the reaction AlF* → Al* + F* on Al-terminated Al3Ta(110) was studied in harmonic transition-state theory on optB88-vdW//rev-vdW-DF2 (remark: the same calculation in rev-vdW-DF2 missed its lab check on barriers), where its decadic logarithm of the forward rate coefficient in s⁻¹ at 200 °C equals 11.9, its decadic logarithm of the forward rate coefficient in s⁻¹ at 300 °C equals 11.9, its decadic logarithm of the forward rate coefficient in s⁻¹ at 400 °C equals 11.9, its log10 k<sub>b</sub> (s⁻¹ per site, unit coverages) at 300 °C equals 10.6 and its log10 of the reaction probability per incident gas molecule at 300 °C equals 0.0.
CHNH(ads) → HCN(ads) + H(ads) on Si-terminated C54-phase TiSi<sub>2</sub>(111) was studied in harmonic transition-state theory on rev-vdW-DF2 (remark: this method missed its lab check on barriers), where its decadic logarithm of the forward rate coefficient in s⁻¹ at 200 °C equals 2.3, its decadic logarithm of the forward rate coefficient in s⁻¹ at 300 °C equals 4.2, its decadic logarithm of the forward rate coefficient in s⁻¹ at 400 °C equals 5.6 and its log10 k<sub>b</sub> (s⁻¹ per site, unit coverages) at 300 °C equals 5.3.
*SiFN(CH<sub>3</sub>)<sub>2</sub> → *N(CH<sub>3</sub>)<sub>2</sub> + *SiF on the Si-terminated (112) facet of tetragonal-phase MoSi<sub>2</sub> was studied in harmonic transition-state theory on RPBE//rev-vdW-DF2 (remark: the surface itself rearranges), where its decadic logarithm of the forward rate coefficient in s⁻¹ at 200 °C equals 13.0, its decadic logarithm of the forward rate coefficient in s⁻¹ at 300 °C equals 13.1, its decadic logarithm of the forward rate coefficient in s⁻¹ at 400 °C equals 13.1 and its log10 k<sub>b</sub> (s⁻¹ per site, unit coverages) at 300 °C equals 9.8.
the reaction MoH2Cp2* → MoHCp2* + H* on Mo(110) precovered with 11.4 NH per nm² (cell cross-section 1.75 nm^2) was studied in harmonic transition-state theory on rev-vdW-DF2 (remark: this method missed its lab check on clean surfaces' barriers; it may split as it lands; may be too fast, as any rise to the separated fragments isn't counted), where its decadic logarithm of the forward rate coefficient in s⁻¹ at 200 °C equals -5.3, its decadic logarithm of the forward rate coefficient in s⁻¹ at 300 °C equals -2.1 and its decadic logarithm of the forward rate coefficient in s⁻¹ at 400 °C equals 0.1.
the transfer of one hydrogen atom from adsorbed MoO<sub>2</sub>(NH<sub>3</sub>)Cl<sub>2</sub> to the Mo/N-terminated β-Mo<sub>2</sub>N(001) surface to leave adsorbed MoO<sub>2</sub>(NH<sub>2</sub>)Cl<sub>2</sub> was studied in harmonic transition-state theory on optB88-vdW//rev-vdW-DF2 (remark: the same calculation in rev-vdW-DF2 missed its lab check on barriers; only an estimate, as no saddle converged), where its decadic logarithm of the forward rate coefficient in s⁻¹ at 200 °C equals -7.3, its decadic logarithm of the forward rate coefficient in s⁻¹ at 300 °C equals -3.8, its decadic logarithm of the forward rate coefficient in s⁻¹ at 400 °C equals -1.3 and its log10 k<sub>b</sub> (s⁻¹ per site, unit coverages) at 300 °C equals -2.0.
Within harmonic transition-state theory on optB88-vdW//rev-vdW-DF2, the reaction Al(N(CH3)2)Cl* → Al(N(CH3)2)* + Cl* on Al/Sc-terminated Al3Sc(111) (remark: the same calculation in rev-vdW-DF2 missed its lab check on barriers) is found to have a decadic logarithm of the forward rate coefficient in s⁻¹ at 200 °C of 8.8, a decadic logarithm of the forward rate coefficient in s⁻¹ at 300 °C of 9.7, a decadic logarithm of the forward rate coefficient in s⁻¹ at 400 °C of 10.3 and a log10 k<sub>b</sub> (s⁻¹ per site, unit coverages) at 300 °C of 11.2.
the surface reaction cyclo[C(CH<sub>2</sub>CH<sub>3</sub>)CH<sub>2</sub>CH<sub>2</sub>CH<sub>2</sub>CH](ads) → cyclo[C(CH<sub>2</sub>CH<sub>3</sub>)CH<sub>2</sub>CH<sub>2</sub>CHCH](ads) + H(ads) on Rh(211) was studied in harmonic transition-state theory on optB88-vdW//rev-vdW-DF2 (remark: the same calculation in rev-vdW-DF2 missed its lab check on barriers), where its decadic logarithm of the forward rate coefficient in s⁻¹ at 200 °C equals 10.2, its decadic logarithm of the forward rate coefficient in s⁻¹ at 300 °C equals 10.7, its decadic logarithm of the forward rate coefficient in s⁻¹ at 400 °C equals 11.1, its log10 k<sub>b</sub> (s⁻¹ per site, unit coverages) at 300 °C equals 7.1 and its log10 of the reaction probability per incident gas molecule at 300 °C equals 0.0.
Within harmonic transition-state theory on optB88-vdW//rev-vdW-DF2, the elementary step AlH(CH3)2* + RuCl4* → AlH(CH3)2Cl* + RuCl3* on Al-terminated RuAl(100) (remark: the same calculation in rev-vdW-DF2 missed its lab check on barriers) is found to have a 200 °C forward rate constant per site at unit coverages, log10(k/s⁻¹) of 7.7, a 300 °C forward rate constant per site at unit coverages, log10(k/s⁻¹) of 8.5 and a 400 °C forward rate constant per site at unit coverages, log10(k/s⁻¹) of 9.2.
Within harmonic transition-state theory on RPBE//rev-vdW-DF2, the reaction Ru(dmbd)(CO)3* → Ru(CH3C(CH)C(CH2)CH3)(CO)3* + H* on Ru(10-15) (dmbd: 2,3-dimethylbutadiene) (remark: it probably has a faster way to split) is found to have a decadic logarithm of the forward rate coefficient in s⁻¹ at 200 °C of -0.3, a decadic logarithm of the forward rate coefficient in s⁻¹ at 300 °C of 2.1, a decadic logarithm of the forward rate coefficient in s⁻¹ at 400 °C of 3.9, a log10 k<sub>b</sub> (s⁻¹ per site, unit coverages) at 300 °C of -13.9 and a log10 of the reaction probability per incident gas molecule at 300 °C of -6.6.
the surface reaction cyclo[CH(SiH<sub>3</sub>)CHCHCHCH](ads) → Cp(ads) + SiH<sub>3</sub>(ads) on Si-terminated TiSi(210) (b < c < a setting) was studied in harmonic transition-state theory on r²SCAN+rVV10//rev-vdW-DF2 (remark: the same calculation in rev-vdW-DF2 missed its lab check on barriers), where its decadic logarithm of the forward rate coefficient in s⁻¹ at 200 °C equals 8.9, its decadic logarithm of the forward rate coefficient in s⁻¹ at 300 °C equals 9.7, its decadic logarithm of the forward rate coefficient in s⁻¹ at 400 °C equals 10.3, its log10 k<sub>b</sub> (s⁻¹ per site, unit coverages) at 300 °C equals 4.3 and its log10 of the reaction probability per incident gas molecule at 300 °C equals 0.0.
Within harmonic transition-state theory on optB88-vdW//rev-vdW-DF2, the reaction C2H6* → 2 CH3* on Al-terminated Al3Ti(110) (remark: the same calculation in rev-vdW-DF2 missed its lab check on barriers) is found to have a decadic logarithm of the forward rate coefficient in s⁻¹ at 200 °C of -15.5, a decadic logarithm of the forward rate coefficient in s⁻¹ at 300 °C of -10.7, a decadic logarithm of the forward rate coefficient in s⁻¹ at 400 °C of -7.4, a log10 k<sub>b</sub> (s⁻¹ per site, unit coverages) at 300 °C of -8.0 and a log10 of the reaction probability per incident gas molecule at 300 °C of -22.4.
Within harmonic transition-state theory on r²SCAN+rVV10//rev-vdW-DF2, the reaction cod* → cyclo[CCH2CH2CHCHCH2CH2CH]* + H* on Al-terminated θ-CuAl2(001) (cod: 1,5-cyclooctadiene) (remark: the same calculation in rev-vdW-DF2 missed its lab check on barriers) is found to have a decadic logarithm of the forward rate coefficient in s⁻¹ at 200 °C of -0.5, a decadic logarithm of the forward rate coefficient in s⁻¹ at 300 °C of 1.7, a decadic logarithm of the forward rate coefficient in s⁻¹ at 400 °C of 3.2, a log10 k<sub>b</sub> (s⁻¹ per site, unit coverages) at 300 °C of 3.5 and a log10 of the reaction probability per incident gas molecule at 300 °C of -3.4.